DFT results

Compound	Space group	System	Functional	Remark	Result
cubic VN	-	-	optB88-vdW//rev-vdW-DF2	not checked against measurements; has imaginary modes	heat of formation at 298 K from solid vanadium and N2 gas at 1 bar, with harmonic phonons -1.163 eV per atom
rhombohedral ZnInGaO4	R3m, #160	substitutional Ag on the In site (Ag_In)	r2SCAN with HSE06 band edges	-	highest stable charge state 2 e
Al2SiO5 with an amorphous structure	-	reaction Al-O + HF → Al-F + H-O of one molecule with one Al-O bond, attack at the Al of one AlO4 unit, 1.8 Å bond taken as typical, leaving O shared by 3 Al at 123° and 127° to this bond	r2SCAN+rVV10	this method missed its lab check on reaction energies; a learned potential made the glass; other bonds change too; the search is unsure in glasses with a metal; the molecule falls apart with no barrier; the attacked bond doesn't fully break	ΔGr (T = 25 °C, pi = 1 bar for every gas) 0.55 eV; ΔGr (T = 400 °C, pi = 1 bar for every gas) 1.15 eV; ΔGr (T = 900 °C, pi = 1 bar for every gas) 1.95 eV
Br⁻ production by DEA to gas-phase SF3Br with SF3 as the neutral fragment	-	-	ωB97M-V//ωB97X-D3(BJ)	not checked against measurements	thermochemical threshold at 0 K -1.49 eV
gas-phase ion-pair formation e⁻ + WOF4(NHMe2) → WOF3(NHMe2)⁺ + F⁻ + e⁻	-	-	ωB97M-V//ωB97X-D3(BJ)	not checked against measurements	thermochemical threshold at 0 K 8.83 eV
SiO2/4H-SiC stack with (0001) and (000-1) interfaces (model 2)	-	Si atom (bonded to 1 H at 1.47 Å and 3 C at 1.88 to 1.89 Å; 0.8 Å into the 4H-SiC from the interface at the Si face (0001) of 4H-SiC) in a stack	PBEsol ΔSCF on HSE06 geometries	atoms' shifts narrowly missed their lab check; one small model of the interface; the frozen core made Si's shifts 12% too large in test molecules	Si 2p core-electron binding energy shift (ΔCEBE), with the 4H-SiC interior average set to zero -0.25 eV; initial-state part of the Si 2p XPS chemical shift, measured from the mean peak position inside the 4H-SiC -0.47 eV; final-state part of the Si 2p CLS (vs. 4H-SiC interior mean) 0.22 eV
gaseous AsMe2(OH)	-	-	PBE0-D3(BJ)	-	coordination bond length As-C, central atom to ligand 1.952 Å; coordination bond length As-O, central atom to ligand 1.810 Å; IAO net atomic charge on the central arsenic atom 0.80 e; QTAIM charge on the central As 1.19 e
amorphous In-Ga-Zn-O (In:Ga:Zn = 1:4:1)	-	Zn atom (bonded to 4 O; to 5 O without the defect; 3.74 Å from the defect) at interstitial H (charge -1; as a hydroxyl; nearest metals Ga at 2.4 Å, Ga at 2.4 Å, Ga at 2.5 Å, In at 2.7 Å and In at 2.9 Å)	r²SCAN	not checked against measurements; a learned potential made the glass; metals trap two of the electrons, and in HSE06 such forms are almost never as stable as charge +1; includes a lasting rearrangement of the glass; without the cell's charged background, about 0.2 eV higher per unit of positive charge; with the core hole its sign may differ	Zn 1s binding energy shift without final-state effects, relative to the Zn average in the defect-free film 0.04 eV; initial-state Zn 1s core-level binding energy shift relative to the same atom in the defect-free structure -0.04 eV
cubic BN	-	interstitial H (H_i), charge state -1	r²SCAN	-	d(H–B) to the closest B atom 1.18 Å; bond-stretching force constant k between H and its nearest B neighbor 12.9 eV/Å²; 2nd to 4th shortest H–B interatomic distance 1.57 Å; k_stretch(H–B) for the 2nd–4th closest B atoms to H -0.9 eV/Å²; separation between the hydrogen atom and each of its 3 nearest nitrogen atoms 1.87 Å; H–N bond-stretching stiffness for each of the 3 N atoms closest to H 7.6 eV/Å²
cubic PtAl2	Fm-3m, #225	Al interstitial (Al_i)	r²SCAN	this method missed its lab check on diffusion in compounds	Em 1.42 eV; sum of defect formation energy and migration barrier, stoichiometric crystal at 300 °C 1.92 eV
CHCHCHCCHCO* + O* -> CCHCHCCHCO* + OH* on Ir (111)	-	-	RPBE//rev-vdW-DF2	-	activation barrier with respect to the separately adsorbed reactants 1.56 eV
breaking of the germanium-hydrogen bond in Ge(SiH3)3-H (a molecular model of SiGe) by the F⁻ ion in water	-	explicit solvation by 3 extra waters, 1 molar etchant, direct channel, not via an adduct	r2SCAN-D4/SMD//B3LYP-D4	this method missed its lab check; the change with temperature is unreliable; a lower path may exist; ωB97M-V's barriers for Ge and SiGe are far above those from measured etch rates	log₁₀(k_TST/s⁻¹) per bond (80 °C, [etchant] = 1 M) -15.1
clean (100) surface of TiN	-	reaction Mo(C6H6)2 → C12H11Mo* + H* (by C-H scission, on the surface's metal atoms) at a full inhibitor layer of acetylacetone (enol) (bound by Hacac → C5H7O2* + ½ H2; 3.4 per nm²), less one molecule per cell,, 1.78 nm² of surface per supercell	rev-vdW-DF2//r2SCAN+rVV10	not checked against measurements; from a constrained structure, not a true saddle; its electronic state is in doubt	ΔE‡ (from the adsorbed state) 3.24 eV
the aqueous oxidation of the Si-H bond of SiH2(GeH3)-H (a cluster model of SiGe) by H2O2	-	3 further explicit waters, etchant at 1 mol/L, multistep oxidation	PBE0-D3(BJ)/SMD//B3LYP-D4	this method missed its lab check	Δ‡G at 25 °C (greatest increase from the reactants or any preceding local minimum) 124.9 kJ mol⁻¹; log₁₀(k_TST/s⁻¹) per bond (25 °C, [etchant] = 1 M) -9.1
gas-phase reaction AlMe2(tBu) → AlMe2 + tBu	-	-	ωB97M-V//PBE0-D3(BJ)	not checked against measurements	BDE_298 297.8 kJ mol⁻¹; Gibbs free energy change of the reaction at 298 K and 1 bar 246 kJ mol⁻¹; Gibbs free energy change of the reaction at 500 K and 1 bar 210 kJ mol⁻¹; Gibbs free energy change of the reaction at 700 K and 1 bar 174 kJ mol⁻¹
H2S on the α-cristobalite SiO2(101) facet with 4.9 F atoms per nm²	-	non-dissociative adsorption, θ = 0.61 nm⁻²	r2SCAN+rVV10	not checked against measurements	adsorption energy, negative when adsorption is favourable -0.25 eV